Calculated properties

HSE06+D3 predicts that Cu₂TeBr₆ (space group R3̄) (uniaxial strain ∥ [11̄00]: +1.2%) (remark: doubtful: two programs disagree under rVV10) has a lattice constant c of 19.90 Å.
HSE06 gives Mg3STe2 (space group P-3m1) (-1% biaxial strain in the (10-10) plane) a lattice constant c of 9.776 Å, a density of 4.374 g/cm³, a mean distance to the nearest neighbour of 2.795 Å, a shortest distance from Te to its first shell of neighbours of 2.892 Å, a longest distance from Te to its first shell of neighbours of 2.912 Å and a strain normal to the (10-10) plane of 0.690 %.
r2SCAN+D3(BJ) predicts that the sodium platinum iodide Na₂PtI₆ (space group R3̄) (uniaxial strain ∥ [112̄0]: +1.5%) has a lattice constant c of 18.94 Å, a density of 5.270 g/cm³, a mean distance to the nearest neighbour of 2.804 Å, a shortest distance from Na to its first shell of neighbours of 3.162 Å, a longest distance from Na to its first shell of neighbours of 3.220 Å and a mean transverse strain of -0.465 %.
r²SCAN gives the Mn-Co-Zn compound Mn₂CoZn (space group P4mm) (-1.5% equibiaxial strain in (100)) a lattice constant c of 5.929 Å, a density of 7.321 g/cm³, a mean distance to the nearest neighbour of 2.521 Å, a shortest distance from Co to its first shell of neighbours of 2.457 Å, a longest distance from Co to its first shell of neighbours of 3.042 Å and a strain normal to the (100) plane of 1.698 %.
r²SCAN gives the sodium lanthanum zirconium oxide NaLaZrO₄ (space group P4/nmm) (remark: doubtful: two programs disagree under PBEsol) a lattice constant c of 13.71 Å.
r²SCAN gives the Ta-Fe compound Ta₅Fe (space group P4/mmm) (-1.2% equibiaxial strain in (100)) a lattice constant c of 9.739 Å, a density of 15.93 g/cm³, a mean distance to the nearest neighbour of 2.764 Å, a shortest distance from Ta to its first shell of neighbours of 2.706 Å, a longest distance from Ta to its first shell of neighbours of 3.392 Å and a strain normal to the (100) plane of 1.378 %.
r²SCAN gives the La-Sc-Pd compound LaScPd₂ (space group P4/mmm) (remark: doubtful) a lattice constant c of 7.290 Å.
r²SCAN gives IrPt4 (space group I4/m) (+1% uniaxial strain along [110]) a lattice constant c of 3.902 Å, a density of 21.40 g/cm³, a mean distance to the nearest neighbour of 2.751 Å, a shortest distance from Pt to its first shell of neighbours of 2.750 Å, a longest distance from Pt to its first shell of neighbours of 2.827 Å and a mean transverse strain of -0.368 %.